Computed values

Task: estimate the PBEsol+DMFT result for TaTe8V3 in R-3m, No. 166.
Answer: largest persistent d-electron local moment in the paramagnet 1.367 μ_B, highest instantaneous on-site magnetic moment of the d electrons 2.269 μ_B and ratio of the quasiparticle effective mass to the band mass 2.377

Q: What does PBEsol+DMFT give for an ultrathin sheet of I3Ru in R-3, No. 148 (thickness 1 layer)?
A: The largest persistent d-electron local moment in the paramagnet is 0.720 μ_B, the highest instantaneous on-site magnetic moment of the d electrons is 1.486 μ_B and the ratio of the quasiparticle effective mass to the band mass is 1.999.

Q: What does PBEsol+DMFT give for A15 Mo3Pt in Pm-3n?
A: The largest persistent d-electron local moment in the paramagnet is 0.138 μ_B and the highest instantaneous on-site magnetic moment of the d electrons is 1.780 μ_B.

Task: estimate the PBEsol+DMFT result for a neutral H interstitial in Nb2IrRh in P4/mmm (32-atom cell).
Answer: largest persistent d-electron local moment in the paramagnet 0.127 μ_B and highest instantaneous on-site magnetic moment of the d electrons 1.722 μ_B